With r2SCAN + Boltzmann transport with a constant relaxation time, we obtain for orthorhombic MoSiZr in Pnma, #62 (geometry optimized at the r²SCAN level, axis convention b < a < c) (remark: this method missed its lab check on Hall coefficients for a constant mean free path; a component's sign depends on the scattering that is assumed) an ordinary R_H (B ∥ a, B → 0, 295 K) of -0.711 ×10⁻¹⁰ m³/C, an ordinary low-field Hall coefficient R_H for B ∥ b at 295 K (negative for electrons) of -6.43 ×10⁻¹⁰ m³/C, a 295 K low-field ordinary Hall coefficient (B along c, electrons negative, holes positive) of 0.635 ×10⁻¹⁰ m³/C and an ordinary R_H at 295 K (low-field limit, directional average, negative if electron-like) of -2.17 ×10⁻¹⁰ m³/C.